Computed values

amorphous InGaZnO4, In atom (neighbours O at 2.14, 2.17, 2.18, 2.18, 2.19 and 2.29 Å; nearest metal In at 3.22 Å; 3.72 Å from the defect) at interstitial H (charge 0; as H on metal; nearest metals Zn at 1.9 Å, In at 2.7 Å, Ga at 2.9 Å, Ga at 3.2 Å and In at 3.2 Å)
functional: r²SCAN
remark: a learned potential made the glass; the structure isn't a minimum in HSE06; this method's Ga and In couplings were 30 to 70% too small in two measured radicals; the isotropic part lacks core polarization; this form is never the stable one in HSE06
isotropic part of the ¹¹⁵In hyperfine tensor: -21.8 MHz
smallest-magnitude principal value of the ¹¹⁵In hyperfine tensor: -21.2 MHz
¹¹⁵In A-tensor principal value (middle by absolute value): -22.0 MHz
largest-magnitude principal value of the ¹¹⁵In hyperfine tensor: -22.2 MHz